molybdenum; PET-OMat-S (machine-learned potential); isotropic aggregate V_P 6.243 km/s; polycrystalline shear wave velocity 3.305 km/s; elastic Debye temperature θ_D 438.4 K [experiment: longitudinal speed of sound = 6.3 km/s, transverse speed of sound = 3350 m/s, or 3.35 km/s (298 K), Debye temperature = 380 K (bcc, 298 K)]
spinel trizirconium tetranitride; PET-OMat-S (machine-learned potential); isotropic aggregate V_P 7.258 km/s; polycrystalline shear wave velocity 3.737 km/s; elastic Debye temperature θ_D 520.3 K
cubic lead monoselenide (space group No. 225), at 4 GPa; PBEsol; isotropic aggregate V_P 3.603 km/s; polycrystalline shear wave velocity 1.946 km/s; elastic Debye temperature θ_D 216.5 K [experiment: PbSe (Fm-3m) at ambient pressure: Debye temperature = 138 K (200 K, calorimetric); PbSe (NaCl type, Fm-3m) at ambient pressure: longitudinal speed of sound = 3220 m/s, or 3.22 km/s, transverse speed of sound = 1760 m/s]
zinc blende Si₀.₅Ge₀.₅ (space group No. 216); PBE; isotropic aggregate V_P 6.244 km/s; polycrystalline shear wave velocity 3.833 km/s; elastic Debye temperature θ_D 449.9 K
rock salt stannous telluride (space group No. 225); r2SCAN; isotropic aggregate V_P 3.671 km/s; polycrystalline shear wave velocity 2.210 km/s; elastic Debye temperature θ_D 228.2 K [experiment: longitudinal speed of sound = 3.23 km/s (298 K), transverse speed of sound = 1750 m/s (ultrasonic pulse echo), Debye temperature = 150 K (rock salt, 300 K)]
cubic AgMo₃ (space group No. 223); EAM (force field); isotropic aggregate V_P 6.360 km/s; polycrystalline shear wave velocity 3.385 km/s; elastic Debye temperature θ_D 441.6 K
rhombohedral zinc monoxide (space group No. 166), on the lattice of NiO; CHGNet 0.3.0 (machine-learned potential); isotropic aggregate V_P 7.130 km/s; polycrystalline shear wave velocity 3.419 km/s; elastic Debye temperature θ_D 541.8 K [experiment: unstrained ZnO (P63mc): longitudinal speed of sound = 6350 m/s, transverse speed of sound = 2945 m/s (single crystal, thickness shear mode), Debye temperature = 419 K (298 K, from elastic constants, sound velocities)]
cubic Li₂PbTl (space group No. 225), on the lattice of Li2CdPb; PBE; isotropic aggregate V_P 2.753 km/s; polycrystalline shear wave velocity 1.385 km/s; elastic Debye temperature θ_D 169.9 K
rock salt stannous sulfide (space group No. 225), on the lattice of SnSe; vdW-DF-cx; isotropic aggregate V_P 3.909 km/s; polycrystalline shear wave velocity 2.365 km/s; elastic Debye temperature θ_D 257.9 K [experiment: unstrained SnS (Pnma): longitudinal speed of sound = 3715 m/s (ultrasonic pulse echo), transverse speed of sound = 1701 m/s (ultrasonic pulse echo); unstrained SnS (orthorhombic, Pnma): Debye temperature = 270 K (80 K)]